Q: What does r2SCAN give for Ti$_{\mathrm{B}}$ in c-AsB (in the q = +1 charge state) (remark: such values missed their lab check, which had only other elements)?
A: The ΔE$_B$(B 1s) relative to the perfect crystal (initial state, mean of 3 atoms 2.7 Å from the defect centre) is 0.67 eV and the ΔE$_B$(B 1s) relative to the perfect crystal (initial state, mean of 5 atoms 3.6 Å from the defect centre) is 0.40 eV.